1. Mg2Sb2Se3SI2 in Cm: PBEsol Voigt–Reuss–Hill shear modulus 22.16 GPa, E_VRH 55.19 GPa, highest phonon frequency at q = 0 for the cell used in the calculation 307.1 cm⁻¹, enthalpy of mixing ΔH_mix from the C2/m end members MgSbSe2I and MgSbS2I -1.981 meV/atom, Voigt-Reuss-Hill Poisson ratio ν_VRH 0.245, vL (polycrystal) 3.562 km/s
2. LiAgMoO4 in I-4: PBEsol Voigt–Reuss–Hill shear modulus 10.08 GPa, E_VRH 27.82 GPa, c11 46.07 GPa, c12 27.99 GPa, c13 39.22 GPa